First-principles data

Crystal, System, Functional, Remark, Result
a free-standing (111) film of 5 cation layers cut from non-polar orthorhombic (Pbcn) ZrO2, "indexed on a 5.0 × 5.6 × 5.2 Å cell, in-plane lattice relaxed, with areas as cut, bare", r2SCAN+rVV10, not checked against measurements, energy of the parent bulk crystal relative to the bulk monoclinic (P21/c) phase 142.5 meV per cation
β-Si3N4, "Ag_Si defect, total spin moment of 3 μB in the 0 charge state and 2 μB in the -1 charge state", HSE06 hybrid DFT, -, (0/-1) CTL above the VBM 0.94 eV; (0/-1) CTL below the CBM 4.83 eV
interstitial hydrogen near the interface between SiO2 and Si(110), "interface 1, 2.2 Å deep in Si, 2 bonded Si neighbours when charged +1, 1 when charged -1", HSE06 hybrid DFT, one site in one model; one charge is only metastable; this method missed its lab check; includes rebonding, "defect level for the vertical transition from charge 0 to +1, measured from the silicon valence band edge 0.87 eV; relaxation energy after the vertical transition from charge 0 to +1 0.38 eV; ΔQ (+1/0) 5.5 amu^½ Å"
amorphous SiO2 film surface with an areal OH density of 4.1/nm², "reaction O-H* + APTES → O-Si(OEt)2(C3H8N)* + EtOH (APTES = (3-aminopropyl)triethoxysilane), lateral cell area 1.45 nm², under 10 Pa of gas", transition-state theory on r2SCAN+rVV10, this method missed its lab check on sticking probabilities; a lower path may exist; one patch of a glass that a learned potential made; the slab has a lower form; with estimated vibrations, "Arrhenius activation energy of the surface reaction starting from the adsorbed state at 250 °C 1.17 eV; lg(A/s⁻¹) for the forward reaction of the adsorbed reactant, T = 250 °C 12.9; log10 of the rate constant from the adsorbed state in s⁻¹ at 250 °C 1.6; log10(k_rev/s⁻¹) at 250 °C 6.4; log10 γ (γ = reaction probability per collision) at 250 °C -4.1"
amorphous InGaZnO_x (In/Ga/Zn molar ratio 1/3/6), "Zn atom (bonded to 4 O; 2.18 Å from the defect) at an O vacancy holding one H (charge +1; as H on metal; the missing O was bonded to 2 In, 1 Ga and 1 Zn; nearest metals In at 1.8 Å, Zn at 2.2 Å, Ga at 2.2 Å, In at 2.5 Å and Zn at 3.4 Å)", r2SCAN meta-GGA, "not checked against measurements; a learned potential made the glass; includes a lasting rearrangement of the glass; without the cell's charged background, about 0.2 eV higher per unit of positive charge; with the core hole its sign may differ", initial-state Zn 1s core-level binding energy shift relative to the Zn average in the defect-free film -0.23 eV; defect-induced initial-state shift in the Zn 1s binding energy of the same atom 0.08 eV
Si(CH3)3(OH)* → Si(CH3)2(OH)* + CH3* on Ru(0001), -, optB88-vdW//rev-vdW-DF2, not checked against measurements, "energy change of the surface reaction, each species adsorbed on its own -0.59 eV"
the gas-phase reaction Te(tBu)2 + HF → Te(tBu)F + isobutane, -, CCSD(T)//PBE0-D3(BJ), not checked against measurements; the barrier from the reactants' complex may be much higher, "ΔH^‡ at 298 K for one step, referenced to isolated reactants 213.0 kJ/mol"
"TiO2:Sc (α-PbO2 structure, 2 Sc_Ti and 1 V_O in the 16-f.u. cell)", "relaxed to zero stress, lowest-energy configuration sampled", GGA-PBEsol, the same calculation in r2SCAN+rVV10 missed its lab check; the rutile cell can't hold a distortion that may lower it; these methods wrongly put other TiO2 phases below rutile; the α-PbO2-type cell's phonons weren't tested, total energy referenced to the rutile polymorph 8.7 meV per formula unit